DFT results

compound & symmetry & system & theory & remark & principal ¹³C hyperfine value (smallest in size) [MHz] & principal ¹³C hyperfine value (middle in size) [MHz] & principal ¹³C hyperfine value (largest in size) [MHz] & core-polarization part of the isotropic ¹³C hyperfine coupling [MHz] \\
\hline
4H-silicon carbide & - & boron interstitial defect, 4H polytype, charge 0, spin 1/2, about Cs symmetry, nucleus: C with 4 Si at 1.88 to 1.91 Å, 2.99 Å from the atom with the most spin & HSE06 & this charge is never the stable one & 9.99 & 10.1 & 13.0 & -0.01 \\
C & Fd-3m & Al on C's site, charge 0, spin 1/2, about C3v symmetry, nucleus: C with 3 C at 1.49 to 1.50 Å and 1 Al at 1.84 Å, with the most spin & HSE06 & - & 1.86 & 1.86 & 131 & -50.4 \\